Computed values

## AlCOY (P6_3mc)
r²SCAN results
directional harmonic mean hole mass ⟨1/mh*⟩⁻¹: 0.627 m_0

## AgF3K2 (Immm)
r²SCAN results
volume per atom: 17.3 A^3/atom

## Hf3Au6Zn2Ga (Immm)
MACE-MPA-0 (machine-learned potential) results
formation energy: -0.42 eV per atom

## Cr3N2 (R-3m)
SevenNet-0 (machine-learned potential) results
formation energy: -0.48 eV per atom

## CuRu2W (Cmcm)
HSE06 results
formation energy: 0.07 eV per atom

## NiSi3Sr2 (Pmm2)
LDA results
density of states within about 0.2 eV of the Fermi energy: 0.401 states/eV per atom

## K2PbCl6 (P-3m1)
PBEsol results
volume per atom: 29.1 A^3/atom

## BaLu2O4 (Fd-3m)
MACE-MPA-0 (machine-learned potential) results
volume per atom: 16.8 A^3/atom

## B2NP (I-42d)
PBEsol results
volume per atom: 8.5 A^3/atom

## Na2Fe2OSe2 (I4/mmm)
CHGNet 0.3.0 (machine-learned potential) results
remark: without LO-TO splitting
highest Γ-point phonon frequency: 393 cm^-1

## AlCs2H5 (P4/mmm)
HSE06 results
remark: without LO-TO splitting
highest Γ-point phonon frequency: 1511 cm^-1

## stannite CdCu2SiTe4 (I-42m), [100] axis strained by -3%, remaining dimensions unchanged
r²SCAN results
strain energy: 6.076 meV atom⁻¹
tension-positive uniaxial stress: -2.354 GPa